Computed values

| Formula | Method | Remark | Reaction energy (each species adsorbed separately) [eV] |
|---|---|---|---|
| CHC(C)CH* fragmentation step giving CHCC* + CH* on an Mo(111) slab | r2SCAN+rVV10//rev-vdW-DF2 | not checked against measurements | -0.29 |
| reaction NH2* + O* → NH* + OH* on the Rh(111) surface | RPBE//rev-vdW-DF2 | not checked against measurements | 0.11 |